{"formula": "NiSi64(1 0 0) slab", "sg": "P-43m, no. 215", "case": "terminated by 8 Si over 8 Si, 8 Si, 8 Si, 8 Si, 8 Si and 8 Si", "xc": "r2SCAN", "electron work function [eV]": 5.01}